{"compound": "NaTl2BiI6", "space_group": "R3", "method": "AM05", "remark": "doubtful: it includes the strain energy of another functional's geometry", "E_form [eV per atom]": -0.75}
{"compound": "magnesium yttrium nickel silicide (MgYNi₂Si₂)", "space_group": "P-3m1", "method": "SCAN+rVV10", "remark": "doubtful: it includes the strain energy of another functional's geometry", "E_form [eV per atom]": -0.68}
{"compound": "Pt-Ni compound PtNi₆", "space_group": "R-3", "method": "DFT-PBEsol", "E_form [eV per atom]": -0.03}
{"compound": "copper molybdenum tungsten oxide (Cu₄Mo₃WO₁₄)", "space_group": "P1", "method": "DFT-PBEsol", "remark": "doubtful: the cell isn't fully relaxed", "E_form [eV per atom]": -1.56}
{"compound": "CaBiSbO₄", "space_group": "C2/m", "method": "DFT-PBEsol", "E_form [eV per atom]": -1.84}
{"compound": "ZrTi2MoGe8", "space_group": "C222", "method": "DFT-PBEsol", "E_form [eV per atom]": -0.47}
{"compound": "CaCo2B2N", "space_group": "I4/mmm", "method": "DFT (LDA)", "remark": "doubtful: it includes the strain energy of another functional's geometry", "E_form [eV per atom]": -0.76}
{"compound": "ordered Sn₀.₂₅Si₀.₇₅O₂", "space_group": "P3", "method": "WC", "remark": "doubtful: it includes the strain energy of another functional's geometry", "E_form [eV per atom]": -2.44}
{"compound": "HgZn₂Se₂Te", "space_group": "P3m1", "method": "DFT-PBEsol", "E_form [eV per atom]": -0.42}
{"compound": "Hf₃ZrNi₄Ga₂Sb₂", "space_group": "C2", "method": "DFT (LDA)", "remark": "doubtful: it includes the strain energy of another functional's geometry", "E_form [eV per atom]": -0.70}
{"compound": "thorium ruthenium silicide (ThRuSi₃)", "space_group": "I4mm", "method": "DFT-HSE06", "remark": "doubtful: it includes the strain energy of another functional's geometry", "E_form [eV per atom]": -0.85}
{"compound": "barium cobalt oxide (Ba₅Co₅O₁₄)", "space_group": "P-3m1", "method": "WC", "remark": "doubtful: it includes the strain energy of another functional's geometry", "E_form [eV per atom]": -2.06}
{"compound": "Ta-Ni-Pd-Al compound Ta₂NiPd₁₁Al₂", "space_group": "I4/mmm", "method": "DFT-r2SCAN", "E_form [eV per atom]": -0.58}
{"compound": "Ba3As", "space_group": "R-3m", "method": "PET-OMat-S (machine-learned potential)", "E_form [eV per atom]": -0.61}
{"compound": "rubidium barium cadmium sulfide (Rb₂BaCd₂S₄)", "space_group": "C2/m", "method": "DFT-r2SCAN", "E_form [eV per atom]": -1.37}
{"compound": "ScBi2SbSe6", "space_group": "Cm", "system": "sheet, 1 layer", "method": "PET-MAD-S 1.6+D3(BJ) (machine-learned potential)", "E_form [eV per atom]": -0.71}
{"compound": "K₂TeI₄", "space_group": "I4/mmm", "method": "PET-MAD-S 1.6 (machine-learned potential)", "E_form [eV per atom]": -1.17}
{"compound": "Ca-Ag-Zn compound Ca₃Ag₇Zn₂", "space_group": "R-3m", "method": "DFT-r2SCAN", "E_form [eV per atom]": -0.23}
{"compound": "Ti-Nb-Mn compound Ti₃NbMn₄", "space_group": "Pmmm", "method": "DFT-r2SCAN", "remark": "doubtful: it includes the strain energy of another functional's geometry", "E_form [eV per atom]": -0.05}
{"compound": "HfZrW4", "space_group": "F-43m", "method": "RPA@r2SCAN", "E_form [eV per atom]": -0.11}
{"compound": "Pb8Cd2TeS3Se6", "space_group": "Pm", "method": "DFT-PBEsol", "E_form [eV per atom]": -0.49}
{"compound": "HP3-silicon disulfide", "method": "AM05", "remark": "doubtful: it includes the strain energy of another functional's geometry", "E_form [eV per atom]": -0.61, "expt.": "SiS2 (Ibam): formation enthalpy -250.6 kJ/mol (298 K)"}
{"compound": "Sc3Pd2", "space_group": "P4/mbm", "method": "PET-MAD-S 1.6 (machine-learned potential)", "E_form [eV per atom]": -0.73}
{"compound": "calcium silver fluoride (Ca₃Ag₂F₈)", "space_group": "P2/m", "method": "OFR2", "remark": "doubtful: it includes the strain energy of another functional's geometry", "E_form [eV per atom]": -2.90}
{"compound": "radium silver tin sulfide (RaAg₂SnS₄)", "space_group": "I222", "method": "DFT-HSE06", "E_form [eV per atom]": -0.88}
{"compound": "La-Ag compound LaAg₄", "space_group": "Cmcm", "method": "PET-OMat-S (machine-learned potential)", "E_form [eV per atom]": -0.15}
{"compound": "Y-Zn-Ga compound YZn₂Ga₂", "space_group": "I4/mmm", "method": "MS-B86bl", "remark": "doubtful: it includes the strain energy of another functional's geometry", "E_form [eV per atom]": -0.47}
{"compound": "rock salt americium phosphide", "method": "DFT-r2SCAN", "E_form [eV per atom]": -1.41}
{"compound": "nickel tin antimonide (Ni₂SnSb)", "space_group": "P-6m2", "method": "DFT-PBEsol", "E_form [eV per atom]": -0.33}
{"compound": "Pb2Sn6Se5S3", "space_group": "Cm", "method": "r2SCAN+rVV10", "E_form [eV per atom]": -0.53}
{"compound": "BaSrSnBiO₆", "space_group": "F-43m", "method": "DFT-PBEsol", "E_form [eV per atom]": -2.04}
{"compound": "Hf₃Zr₂S₉Te", "space_group": "Cm", "method": "rVV10", "E_form [eV per atom]": -1.60}